Computed values

ordered CuGa0.5Al0.5O2 (P-3m1) was studied in r2SCAN, where its incompressibility equals 182 GPa.
ordered HgS0.5Se0.5 (R3m) was studied in PBEsol, where its incompressibility equals 55 GPa.
Within PBEsol, GeSiO4 (F-43m) is found to have an incompressibility of 132 GPa.
Ba2ScSbO6 (P4/mmm) was studied in SevenNet-l3i5 (machine-learned potential), where its incompressibility equals 122 GPa.